[SCAN] Bi2Sb2S3Te3 (Cm), free-standing 2D crystal, 1L nanosheet: EA = 4.71 eV
[DFT-HSE06] Li2NaKTe2 (Pmma), (110) surface plane, film thickness 7.0 Å: EA = 2.42 eV
[r²SCAN+rVV10] Ga5AsSb4 (Cm), (010) surface plane, film thickness 4.3 Å: EA = 3.86 eV
[DFT-r2SCAN] SnO2, (001) film, about 8 Å thick, with Hf for the outermost Sn: EA = 3.06 eV